Calculated properties

Crystal; Symmetry; Method; Volume [Å³ per atom]
SnIn2Ni9; P4/mmm; DFT (r2SCAN); 12.6
Rh5MoMg2B2; P4/mbm; DFT (r2SCAN); 13.1
GaNiSc4; P2_1/m; DFT (r2SCAN); 19.6
U2Co3Si; P63/mmc; DFT (r2SCAN); 14.1
Bi2PbBaK2; Pmc2_1; r2SCAN+rVV10; 39.9
double perovskite La2CuIrO6; P-1; DFT (r2SCAN); 12.6
Pt7CrCa2P3; I-4m2; DFT (r2SCAN); 16.7
Ir4MgCa; F-43m; DFT (r2SCAN); 17.1
KSbSeS; C2; r2SCAN+rVV10; 30.5
Sc10Sb3Te3; P-62m; DFT (r2SCAN); 22.8
Sn2InBa3O9; P-3m1; DFT (r2SCAN); 14.6
PdSr2H6; I4/mmm; DFT (r2SCAN); 11.6
AgRb6Cl5; C2/m; r2SCAN+rVV10; 36.5
Pr2LiNaTe4; P2/m; r2SCAN+rVV10; 32.0
Zn3CuTi2; Pmm2; DFT (r2SCAN); 14.6
BaNi3Si2; C2/m; DFT (r2SCAN); 17.4